First-principles data

Formula  Space group  Case  Method  Remark  Result
bare (0001)-oriented β-Si3N4 surface  -  I atom (in H2ISi; bonded to Si, and to Si of the surface) of reacted SiH2I2 (split into H2ISi (on N and Si) and I (on Si)), coverage 0.67 per nm²  r2SCAN on r2SCAN+rVV10 geometries  the surface is metastable, as it has a lower form; other products may be lower  net Bader charge of the iodine atom in the ground state -0.50 e; Q_Bader of I (final state, incl. core-hole charge) 0.09 e; Bader electrons gained by the adsorbate upon core-hole creation (overestimates the charge transfer) 0.30
clean Pt(111)  -  I atom (bonded to 3 Pt of the surface; one of 2 alike) of reacted SiH2I2 (split into SiH (on Pt), H (on Pt) and 2 × I (on Pt)), coverage 0.94 per nm²  r2SCAN on r2SCAN+rVV10 geometries  other products may be lower  net Bader charge of the iodine atom in the ground state 0.08 e; Q_Bader of I (final state, incl. core-hole charge) 0.19 e; Bader electrons gained by the adsorbate upon core-hole creation (overestimates the charge transfer) 0.92
bare (-111) surface of monoclinic HfO2  -  I atom (in I3Ti; bonded to Ti, and to 2 Hf of the surface) of reacted TiI4 (split into I3Ti (on Hf and O) and I (on Hf)), coverage 0.76 per nm²  r2SCAN on r2SCAN+rVV10 geometries  other products may be lower  net Bader charge of the iodine atom in the ground state -0.57 e; Q_Bader of I (final state, incl. core-hole charge) 0.05 e; Bader electrons gained by the adsorbate upon core-hole creation (overestimates the charge transfer) 0.22
cubic hafnium mononitride  Fm-3m  I interstitial, most stable site, I takes a site of N and pushes that atom out, I next to 6 Hf and 12 N, host N displaced off the lattice sites  r2SCAN  -  net Bader charge of iodine -0.82 e; QTAIM atomic basin volume of I 21.8 Å^3
clean Rh(111)  -  I atom (bonded to 3 Rh of the surface) of reacted HI (split into I (on Rh) and H (on Rh)), coverage 1.01 per nm²  r2SCAN on r2SCAN+rVV10 geometries  other products may be lower  net Bader charge of the iodine atom in the ground state -0.03 e; Q_Bader of I (final state, incl. core-hole charge) 0.12 e; Bader electrons gained by the adsorbate upon core-hole creation (overestimates the charge transfer) 0.85
bare (010)-oriented β-Ga2O3 surface  -  I atom (bonded to 2 Ga of the surface) of reacted SiH2I2 (split into SiH2 (on O) and 2 × I (on Ga)), coverage 0.73 per nm²  r2SCAN on r2SCAN+rVV10 geometries  the surface is metastable, as it has a lower form; other products may be lower  net Bader charge of the iodine atom in the ground state -0.31 e; Q_Bader of I (final state, incl. core-hole charge) 0.22 e; Bader electrons gained by the adsorbate upon core-hole creation (overestimates the charge transfer) 0.42
TaN(100) (cubic, clean, distorted)  -  I atom (bonded to Ta of the surface; one of 2 alike) of reacted SiI4 (split into I2Si (on Ta) and 2 × I (on Ta)), coverage 0.65 per nm²  r2SCAN on r2SCAN+rVV10 geometries  the thin slab distorts; the surface is metastable, as it has a lower form; other products may be lower  net Bader charge of the iodine atom in the ground state -0.53 e; Q_Bader of I (final state, incl. core-hole charge) 0.03 e; Bader electrons gained by the adsorbate upon core-hole creation (overestimates the charge transfer) 0.58